DFT-PBE gives the (001) facet of magnesium metagermanate (MgGeO3) (No. 12) (d_slab = 5.9 Å) an ionization energy of 6.75 eV.

SevenNet-l3i5+D3(BJ) (machine-learned potential) predicts that the (11-20) facet of ordered ZnS0.25Se0.75 (No. 160) (d_slab = 3.9 Å) has a surface energy of 0.52 J/m2.